Simulation summary

crystal & symmetry & method & ionization energy [eV] \\
\hline
GdFeO3-type LaTiO$_3$(001) surface & - & r²SCAN & 2.68 \\
ScInS$_3$(100) surface & Fddd, no. 70 & r²SCAN & 6.13 \\
CaMn$_2$O$_4$ marokite(100) surface & - & r²SCAN & 3.05 \\
Mg(BrO$_3$)$_2$·H$_2$O(011) surface & P2$_1$/c, no. 14 & r²SCAN & 7.43 \\